Computed values

gaseous Ir(C5Me5), name: (pentamethylcyclopentadienyl)iridium | ωB97M-V//ωB97X-D3(BJ) | contribution of iridium 6s atomic orbitals to the molecular orbital holding the excess electron in the relaxed anion: 52 % | contribution of iridium 5d atomic orbitals to the molecular orbital holding the excess electron in the relaxed anion: 19 % | contribution of carbon 2p atomic orbitals to the molecular orbital holding the excess electron in the relaxed anion: 14 % | fraction of the relaxed anion's excess-electron orbital outside the occupied free-atom shells: 13 % | rms radius of the anion orbital holding the extra electron after geometry relaxation: 2.1 Å